Calculated properties

Calculations on IrCo (Pm) (-1% biaxial strain in the (010) plane) with PET-OMat-S (machine-learned potential) yield a strain-induced change in total energy of 3.827 meV per atom and an average in-plane stress (tensile positive) of -4.817 GPa.

Calculations on ZrMoSi4 (P2) (+1.6% biaxial strain in the (010) plane) with r²SCAN yield a N(E) within ~0.4 eV of EF of 0.260 states/eV per atom, a strain-induced change in total energy of 8.365 meV per atom and an average in-plane stress (tensile positive) of 5.466 GPa.

With GGA-PBE, we obtain for Sc5Si3 (#193) a calculated density of 3.262 g/cm3, an average nearest-neighbor distance of 2.750 Å, a lattice constant a of 7.897 Å, a c of 5.827 Å and an average distance from the Si site to its 11 nearest neighbors of 2.968 Å. When Sc5Si3 (P63/mcm) is measured, the density is 3.3 g/cm³ (Mn5Si3 type) and a = 7.861, c = 5.812 Å (Mn5Si3 type).

With GGA-PBE, we obtain for Ta5P6 (#193) a V/N of 16.9 Å^3/atom.